{"formula": "transition state of the gas-phase ligand exchange Ir(acac)(CO)2 + AlH3 → IrH(CO)2 + AlH2(acac)", "case": "singlet path, step 1 of 2; acac: acetylacetonate", "xc": "ωB97X-D3(BJ)", "length of the Ir–O bond that is cleaved in the reaction [angstrom]": 2.14, "MBO of the Ir–O bond that breaks in the reaction": 0.58, "length of the Al–H bond that is cleaved in the reaction [angstrom]": 1.69, "MBO of the Al–H bond that breaks in the reaction": 0.72, "distance between the Ir and H atoms that become bonded in the reaction [angstrom]": 1.90, "Mayer bond index of the Ir-H bond that the reaction creates": 0.20}
{"formula": "β-silicon nitride", "sg": "P63/m", "case": "O–Si complex (O_i–Si_N), net charge -3, at the N lattice position having 3 Si atoms 1.73 to 1.74 Å away", "xc": "r2SCAN", "Bader charge of one N atom 3.0 Å from the defect center [e]": -2.29, "Bader charge of one Si atom 3.0 Å from the defect center [e]": 3.10, "Bader charge of one N atom 3.1 Å from the defect center [e]": -2.30, "Bader charge of one Si atom 3.2 Å from the defect center [e]": 2.93, "Bader charge of one N atom 3.2 Å from the defect center [e]": -2.31, "Bader charge of one N atom 3.4 Å from the defect center [e]": -2.31}
{"formula": "α-cristobalite SiO2(101) surface with 2.4 OSi(CH3)3 and 2.4 OH groups per nm²", "case": "O atom (in a molecule with no bond to the surface; bonded to C; accepting an H bond from O) of intact adsorbed HCOOH, surface concentration Γ = 0.61 nm⁻²", "xc": "r2SCAN ΔSCF on r2SCAN+rVV10 geometries", "remark": "not checked against measurements; one of several forms of this termination; at best metastable, as a reacted form is lower", "O 1s core-electron binding energy shift (ΔCEBE) relative to O bound to C in an isolated HCOOH molecule [eV]": -1.37, "initial-state term of ΔEB(O 1s) relative to O attached to C in HCOOH gas [eV]": -0.06, "final-state contribution to the O 1s core-level shift relative to O bonded to C in gas-phase HCOOH [eV]": -1.31}
{"formula": "an isolated pair of neutral Hg and Bi atoms", "case": "lowest electronic state found, relative to the separate atoms", "xc": "scalar-relativistic r2SCAN", "remark": "not checked against measurements; lacks spin-orbit coupling, which matters here", "V(r = 2 Å) [eV]": 6.092, "V(r = 2.2 Å) [eV]": 2.577, "V(r = 2.4 Å) [eV]": 1.101, "V(r = 2.6 Å) [eV]": 0.309, "V(r = 2.8 Å) [eV]": -0.014, "V(r = 3 Å) [eV]": -0.125}
{"formula": "HBr adsorbed on silicon (100)-(2×1) terminated with one H per dimer atom", "case": "molecular adsorption, coverage 0.85 nm⁻²", "xc": "r2SCAN+rVV10", "surface distortion energy [eV]": 0.01, "adsorbate distortion energy [eV]": 0.00, "adsorbate-slab interaction energy, excluding deformation energies [eV]": -0.18, "dispersion component of the adsorption energy from the nonlocal correlation functional [eV]": -0.12, "change in zero-point energy upon adsorption [eV]": 0.02, "ω_max of the adsorbate (harmonic) [1/cm]": 2455}
{"formula": "GaAl7N8", "sg": "Cm", "case": "interstitial Co, an ordered alloy", "xc": "r2SCAN", "remark": "this charge state isn't settled", "distance between Co and its nearest neighbor N in the +2 charge state [angstrom]": 2.01}
{"formula": "CCHCO adsorbed on the Rh (111) facet", "xc": "optB88-vdW//rev-vdW-DF2", "remark": "the same calculation in rev-vdW-DF2 missed its lab check", "formation energy referenced to gas-phase CH4, H2O and H2 [eV]": 3.77}
{"formula": "4H-SiC", "sg": "P63mc", "case": "W on Si's site, 4H polytype, charge -1, spin 3/2, on the hexagonal site of Si, about C3v symmetry, nucleus: Si with 4 C at 1.85 to 1.90 Å, 3.13 Å from the atom with the most spin, mean of 3 alike", "xc": "DD-PBE0 on HSE06 geometries", "remark": "the isotropic part lacks core polarization", "A_iso(²⁹Si) [MHz]": -7.65, "axial component b of the ²⁹Si hyperfine tensor (A∥ = a + 2b) [MHz]": -0.68}